Calculated properties

compound & space group & system & functional & remark & result \\
\hline
the gas-phase ion-pair formation e⁻ + RhCp(N2) → Rh(N2)⁺ + Cp⁻ + e⁻ & - & - & ωB97M-V//ωB97X-D3(BJ) & not checked against measurements; far from the other functionals; a ground state's spin is unsure & thermochemical onset at 0 K 8.39 eV \\
clean a-InGaZnO$_4$ slab & - & C atom (bonded to 2 H, O and C; C-O 1.46 Å, C-C 1.51 Å) of intact adsorbed Si(OEt)4, at a coverage of 0.86/nm² & PBEsol ΔSCF on r2SCAN+rVV10 geometries & not checked against measurements; one small patch, and a learned potential made the glass; at best metastable, as a reacted form is lower & core-level C 1s binding-energy shift (relative to C bonded to 2 H, O and C in gaseous Si(OEt)4) 0.24 eV \\
the reaction Co(CO)3(NO)* → Co(CO)2(NO)* + CO* on Si-terminated CoSi2(111) & - & - & harmonic transition-state theory on rev-vdW-DF2 & this method missed its lab check on barriers; the saddle is mainly another motion than the bond's breaking; a reactant or product has no intact minimum & log10 of the forward rate constant in s⁻¹ at 200 °C 6.0; log10 of the forward rate constant in s⁻¹ at 300 °C 7.1; log10 of the forward rate constant in s⁻¹ at 400 °C 7.8; log10 of the reaction probability per incident gas molecule at 300 °C -6.6 \\
Al-doped Ru(0001) with 0.25 ML Al substituted in the surface layer & - & - & DFT-PBEsol & the added element's arrangement is assumed & vacuum work function 4.94 eV \\
gas-phase dissociative ionization e⁻ + HfCl3(NHtBu) → HfCl2(NHtBu) + Cl⁺ + 2 e⁻ & - & - & r2SCAN-D4//ωB97X-D3(BJ) & not checked against measurements & thermochemical onset at 0 K 18.32 eV \\
SiHMe3 adsorbed on Si(100)-(2×1), with one Cl on each dimer atom & - & intact molecule, surface coverage 0.85 nm^-2 & HSE06-D3//r2SCAN+rVV10 & not checked against measurements & adsorption energy, defined as E(adsorbate/surface) − E(surface) − E(free adsorbate) -0.32 eV \\
elementary step SiCl(CH$_3$)$_2$* + * → Si(CH$_3$)$_2$* + Cl* on W(110) & - & - & RPBE//rev-vdW-DF2 & not checked against measurements & energy change of the surface reaction, each species adsorbed on its own -0.66 eV \\
2H-aluminum nitride & - & substitutional Co on the Al site, defect density 1e20 cm-3, -1 charge state, 3 unpaired spins, electron-phonon scattering not included & PBEsol (partly with r2SCAN force constants) + T-matrix and Boltzmann transport & the same calculation in r2SCAN missed its lab check on dopants that give free carriers; the defect's scattering is probably a little low; leaves out scattering by the defect's spin or reorientation & mean defect-induced phonon scattering rate at 2 THz 0.54 ns⁻¹; mean defect-induced phonon scattering rate at 3 THz 5.3 ns⁻¹; mean defect-induced phonon scattering rate at 4 THz 87 ns⁻¹; mean defect-induced phonon scattering rate at 6 THz 93 ns⁻¹; mean defect-induced phonon scattering rate at 8 THz 91 ns⁻¹; mean defect-induced phonon scattering rate at 12 THz 92 ns⁻¹ \\
clean Si(001)-2×1, with its top layer of Ge & - & reaction Pb (adatom) + Ge (top layer) → Pb (top layer) + Ge (adatom) (an adatom's exchange into the top layer), 2.36 nm² cell & RPBE//r2SCAN+rVV10 & not checked against measurements & reaction energy (negative = exothermic) 0.76 eV; reaction energy for forming the product at the most favorable site found 0.36 eV \\
aqueous [Fe(CN)3(H2O)3]⁻ & - & octahedral, quintet, ligand bound by 3 C; ligand, in any protonation state: cyanide & B3LYP-D4/C-PCM with no outer waters & a species may have a lower form & highest harmonic frequency 3837 cm-1 \\
monoclinic hafnia & - & substitutional Ca on the Hf site, lowest formation energy configuration for each q & DFT-HSE06 & a doubtful state; not checked against measurements & (0/-2) charge transition level above the VBM at -1.5% hydrostatic volume change 1.262 eV; (0/-2) charge transition level above the VBM at +1.5% hydrostatic volume change 1.203 eV; defect level E(0/-2) − E$_v$, (001) biaxial strain of -2% 1.332 eV; defect level E(0/-2) − E$_v$, (001) biaxial strain of +2% 1.183 eV; (0/-2) charge transition level above the VBM at -1% strain under uniaxial stress along [100] 1.265 eV; (0/-2) charge transition level above the VBM at +1% strain under uniaxial stress along [100] 1.195 eV \\
gas-phase dissociative electron attachment e⁻ + Sn(OtBu)2 → Sn(OtBu)⁻ + OtBu & - & - & B2GP-PLYP-D3(BJ)//ωB97X-D3(BJ) & not checked against measurements & thermochemical onset at 0 K 2.83 eV \\
amorphous GaZnO_x (Ga/Zn = 1/1) & - & Ga atom (bonded to 4 O; 2.55 Å from the defect) at interstitial H (charge -1; as a hydroxyl; nearest metals Zn at 2.5 Å, Ga at 2.6 Å, Zn at 2.6 Å, Zn at 2.6 Å and Zn at 2.6 Å) & DFT-r2SCAN & not checked against measurements; a learned potential made the glass; it may ionize in a larger cell; metals trap two of the electrons, and in HSE06 such forms are almost never as stable as charge +1; includes a lasting rearrangement of the glass; without the cell's charged background, about 0.2 eV higher per unit of positive charge; with the core hole its sign may differ & Ga 1s binding energy shift in the initial-state approximation, relative to the Ga mean in the pristine film 0.34 eV; change in the atom's initial-state Ga 1s binding energy on introducing the defect 0.16 eV \\
gas-phase dissociation ZnMe(dmp) → ZnMe + dmp & - & dmp: 3-dimethylaminopropyl & ωB97M-V//ωB97X-D3(BJ) & not checked against measurements & ΔE$_{diss}$(0 K) 3.34 eV \\
scandium trialuminide & Pm$\bar{3}$m & H atoms randomly occupying interstitial sites, 2.9 per 100 host sites, initial site from a DFT search, static lattice, directionally averaged & LDA + Kubo-Greenwood on PBEsol geometries & not checked against measurements; the extrapolation to zero broadening is over 20% unsure; the interstitials may not be on their most stable site; another site could change it twofold or more & residual (zero-temperature) resistivity 5.6 μΩ·cm; concentration-normalised residual resistivity of the defects 1.9 μΩ cm per % of sites \\
free pair of neutral tellurium and thallium atoms & - & lowest-lying state found, measured from the free-atom dissociation limit & scalar-relativistic ωB97M-V & not checked against measurements & interaction potential at an internuclear distance of 0.9 Å 575.8 eV; interaction potential at an internuclear distance of 1 Å 365.3 eV; interaction potential at an internuclear distance of 1.1 Å 233.0 eV \\